Task: estimate the r2SCAN+rVV10 result for trigonal Cd2NaSe2Te2Y [P-3m1, #164].
Answer: mean atomic volume 30.2 Å3/atom

Q: What does r2SCAN give for orthorhombic CsGe6Te6Ti6 [Fmmm, #69]?
A: The mean atomic volume is 26.8 Å3/atom.